Computed values

the gas-phase ion-pair formation e⁻ + TeHPh → TePh⁺ + H⁻ + e⁻ was studied in ωB97M-V//ωB97X-D3(BJ) (remark: not checked against measurements), where its thermochemical onset at 0 K equals 9.81 eV.

the aqueous-phase reaction of F⁻ with Ge(SiH<sub>3</sub>)F<sub>2</sub>-H (SiGe cluster model) that breaks the Ge-H bond (3 further explicit waters, etchant at 1 mol/L, associative path) was studied in LC-ωPBE-D3(BJ)/SMD//B3LYP-D4 (remark: this method missed its lab check; ωB97M-V's barriers for Ge and SiGe are far above those from measured etch rates), where its overall free-energy barrier ΔG‡ (25 °C, largest climb from the reactants or any earlier minimum) equals 145.7 kJ/mol and its common logarithm of the transition-state theory (TST) rate per bond per second in 1 molar etchant at 25 °C equals -12.7.

the reaction Al(acac)(CH3)* → Al(acac)* + CH3* on Ni(111) (acac: acetylacetonate) was studied in RPBE//rev-vdW-DF2 (remark: this method puts whole depositions too far uphill), where its reaction energy at infinite separation of the adsorbed species equals -0.65 eV.

a single Cu adatom on Co(0001) with Ni in a quarter of its top layer was studied in RPBE (remark: the same calculation in r2SCAN+rVV10 missed its lab check on metal adatoms; the added element's arrangement is assumed), where its adsorption energy relative to the free atom (negative = bound) equals -2.496 eV.

the transition state of the gas-phase abstraction Ir(acac)(cod) + H → Ir(cyclo[CH2CH2CHCHCH2CHCHCH])(acac) + H2 (doublet path; acac: acetylacetonate, cod: 1,5-cyclooctadiene) was studied in ωB97X-D3(BJ), where its interatomic distance R(C-H) of the cleaving bond equals 1.30 Å, its Mayer bond order of the breaking C–H bond equals 0.54, its H–H bond-forming distance equals 1.00 Å and its forming H···H Mayer bond order equals 0.43.

The reaction Ga(CH3)2* → GaCH3* + CH3* (decomposition of an adsorbed fragment; the group's CH3 moves to a surface Si atom that is three or more bonds from its site, and its Ga atom bonds to a surface Si atom that is two bonds from its site) at the two atoms of one dimer (Si-Ga(CH3)2 and Si-CH3) on otherwise clean Si(001)-2×1 (2.36 nm² cell) was studied in rev-vdW-DF2//r²SCAN+rVV10 (remark: not checked against measurements), where its ΔE<sub>rxn</sub>, product at the best site found equals -1.39 eV.

Within r²SCAN+SOC, Cu3Al [Pmmn] (with the a axis shorter than b) (remark: not checked against measurements) is found to have an areal ballistic conductance for transport normal to the (111) plane of 0.983 ×10¹⁵ S/m² and an orientation-averaged ballistic conductance per unit area of 0.974 ×10¹⁵ S/m².

Within ωB97X-D3(BJ), the product complex of the gas-phase reaction Ru(EtCp)(dmpd) + Si(NH2)4 → Ru(NHSi(NH2)3)(dmpd) + EtCpH (singlet; second reactant: a molecular model of an amino group; surface modeled: silicon nitride; EtCpH: 1-ethylcyclopentadiene, dmpd: 2,4-dimethylpentadienyl) is found to have a H-C bond distance (bond that forms during the reaction) of 1.10 Å and a Mayer bond index of the H-C bond that the reaction creates of 0.89.

Within r2SCAN, antipolar o-ZrO<sub>2</sub> (Pbca) with 9.38% Cd cation substitution compensated by 4.69% vacancies on the O sublattice (stress-free, one quasi-random Zr29Cd3O61 cell) (remark: not checked against measurements; the polar phase is strongly distorted) is found to have an energy relative to the polar o-phase (Pca2_1) of -21.6 meV per formula unit.

H2O adsorbed on hydroxylated wurtzite ZnO(0001), with 5.6 bridging OH per nm² (coverage 0.92 per nm², intact) was studied in r²SCAN+rVV10 (remark: the slab has an unscreened polarization field; a bond of the surface opens), where its shortest bond from adsorbate O to surface Zn equals 2.02 Å, its shortest hydrogen bond (O-H···O), adsorbate H to acceptor equals 1.60 Å and its maximum change in O–H bond length upon adsorption equals 0.056 Å.

Within r²SCAN+rVV10, the reaction [C5H14NSi]* + RuCp2 → C5H5* + [C5H14NSi]Ru(C5H5)* (RuCp2 = bis(cyclopentadienyl)ruthenium) at a full inhibitor layer of (dimethylamino)trimethylsilane (bound by SiMe3(NMe2) → SiC5H14N* + ½ H2; 1.9 per nm²) on bare Ru(0001) (1.57 nm² cell) (remark: not checked against measurements; from a constrained structure, not a true saddle) is found to have a transition-state level, with the zero of energy at the separated reactants of 2.82 eV and an activation barrier from the adsorbed state of 3.38 eV.

Within ωB97X-D3(BJ), the reactant complex of the gas-phase abstraction Pt(MeCp)(CH3)3 + Cl → Pt(MeCp)(CH2)(CH3)2 + HCl (doublet) is found to have a C–H separation for the bond that undergoes scission in the reaction of 1.10 Å, a Mayer bond index of the C-H bond that the reaction cleaves of 0.95, a Cl-H bond distance (bond that forms during the reaction) of 2.91 Å and a Mayer bond index of the Cl-H bond that the reaction creates of 0.00.